First-principles data

gas-phase reaction GeH2 → GeH + H / a collision-limit estimate on r²SCAN-D4//PBE0-D3(BJ) (remark: not checked against measurements) / log10 k_∞ (s⁻¹), upper bound, 200 °C: -15.2 / log10 k_∞ (s⁻¹), upper bound, 300 °C: -9.8 / log10 k_∞ (s⁻¹), upper bound, 400 °C: -5.9
the gas-phase reaction AlH2(vinyl) → AlH2 + vinyl / a collision-limit estimate on ωB97M-V//PBE0-D3(BJ) (remark: not checked against measurements) / log10 k_∞ (s⁻¹), upper bound, 200 °C: -24.7 / log10 k_∞ (s⁻¹), upper bound, 300 °C: -17.2 / log10 k_∞ (s⁻¹), upper bound, 400 °C: -12.0
the gas-phase reaction [InH2(SMe)]2 → 2 InH2(SMe) / a collision-limit estimate on ωB97M(2)//PBE0-D3(BJ) (remark: not checked against measurements) / log10 k_∞ (s⁻¹), upper bound, 200 °C: 1.3 / log10 k_∞ (s⁻¹), upper bound, 300 °C: 4.4 / log10 k_∞ (s⁻¹), upper bound, 400 °C: 6.6
gas-phase reaction AuCl(N2) → AuCl + N2 / a collision-limit estimate on ωB97M(2)//PBE0-D3(BJ) (remark: not checked against measurements) / log10 k_∞ (s⁻¹), upper bound, 200 °C: 5.2 / log10 k_∞ (s⁻¹), upper bound, 300 °C: 7.3 / log10 k_∞ (s⁻¹), upper bound, 400 °C: 8.8
gas-phase reaction SiCl4 → SiCl3 + Cl / a collision-limit estimate on ωB97M(2)//PBE0-D3(BJ) (remark: not checked against measurements) / log10 k_∞ (s⁻¹), upper bound, 200 °C: -32.7 / log10 k_∞ (s⁻¹), upper bound, 300 °C: -23.9 / log10 k_∞ (s⁻¹), upper bound, 400 °C: -17.7
gas-phase reaction Ru(cod)(CO)3 → Ru(cod)(CO)2 + CO, cod: 1,5-cyclooctadiene / a collision-limit estimate on ωB97M(2)//PBE0-D3(BJ) (remark: not checked against measurements) / log10 k_∞ (s⁻¹), upper bound, 200 °C: 2.0 / log10 k_∞ (s⁻¹), upper bound, 300 °C: 4.8 / log10 k_∞ (s⁻¹), upper bound, 400 °C: 6.7
gas-phase reaction SiF2Cl2 → SiFCl2 + F / a collision-limit estimate on ωB97M(2)//PBE0-D3(BJ) (remark: not checked against measurements) / log10 k_∞ (s⁻¹), upper bound, 200 °C: -54.4 / log10 k_∞ (s⁻¹), upper bound, 300 °C: -41.8 / log10 k_∞ (s⁻¹), upper bound, 400 °C: -32.9
gas-phase reaction AlEt3 → AlEt2 + Et / a collision-limit estimate on r²SCAN-D4//PBE0-D3(BJ) (remark: not checked against measurements) / log10 k_∞ (s⁻¹), upper bound, 200 °C: -12.2 / log10 k_∞ (s⁻¹), upper bound, 300 °C: -6.6 / log10 k_∞ (s⁻¹), upper bound, 400 °C: -2.6
gas-phase reaction Zr(OH)(OMe)3 → Zr(OH)(OMe)2 + OMe / a collision-limit estimate on PBE0-D3(BJ) (remark: not checked against measurements) / log10 k_∞ (s⁻¹), upper bound, 200 °C: -30.4 / log10 k_∞ (s⁻¹), upper bound, 300 °C: -21.7 / log10 k_∞ (s⁻¹), upper bound, 400 °C: -15.5
gas-phase reaction RuF2 → RuF + F / a collision-limit estimate on r²SCAN-D4//PBE0-D3(BJ) (remark: not checked against measurements; spin-orbit coupling is treated only roughly) / log10 k_∞ (s⁻¹), upper bound, 200 °C: -42.9 / log10 k_∞ (s⁻¹), upper bound, 300 °C: -32.5 / log10 k_∞ (s⁻¹), upper bound, 400 °C: -25.2
gas-phase reaction Ru(C6H6)(dmbd) → Ru(dmbd) + C6H6, dmbd: 2,3-dimethylbutadiene / a collision-limit estimate on ωB97M-V//PBE0-D3(BJ) (remark: not checked against measurements; unsure, as CCSD(T) disagrees) / log10 k_∞ (s⁻¹), upper bound, 200 °C: -13.4 / log10 k_∞ (s⁻¹), upper bound, 300 °C: -7.8 / log10 k_∞ (s⁻¹), upper bound, 400 °C: -3.8
gas-phase reaction Ru(mmp)2 → Ru(mmp) + mmp, mmp: 1-methoxy-2-methyl-2-propoxo / a collision-limit estimate on ωB97M-V//PBE0-D3(BJ) (remark: not checked against measurements) / log10 k_∞ (s⁻¹), upper bound, 200 °C: -26.7 / log10 k_∞ (s⁻¹), upper bound, 300 °C: -18.2 / log10 k_∞ (s⁻¹), upper bound, 400 °C: -12.2